Simulation summary

At the r2SCAN level, titanium at the (11-23)[1-100] symmetric tilt grain boundary in hcp ruthenium (one Ru atom replaced by solute per 0.83 nm² of GB, 1.7 Å from the boundary plane) (remark: this method missed its lab check) shows an E_seg relative to a substitutional site in bulk Ru (negative if bound) of -0.38 eV.